DFT results

Q: What does GGA-PBEsol give for NbSeF2 [P4/mmm]?
A: The average volume per atom is 20.2 Å³/atom.